DFT results

Compound & Symmetry & System & Method & Result \\
\hline
Cd3Zn5S4Se4 & P3m1 & I dopant on a Se site (ISe) (site 1 of 4), 1 in 12 & r2SCAN & cell length a 4.037 Å; cell length c 26.92 Å; average of the 4 shortest interatomic distances from the doping site 2.823 Å; volumetric strain based on volume per atom 2.187 % \\
ScNbRuRh & F-43m & - & r2SCAN & cell length a 6.359 Å \\
Ti3NbAl2C2 & P3m1 & Zr dopant on a Nb site (ZrNb), 1 in 4 & r2SCAN & cell length a 3.079 Å; cell length c 13.84 Å; average of the 3 shortest interatomic distances from the doping site 2.277 Å; volumetric strain based on volume per atom 1.301 % \\
HfZr5NbN7 & R3m & - & r2SCAN & cell length a 3.221 Å; cell length c 55.11 Å \\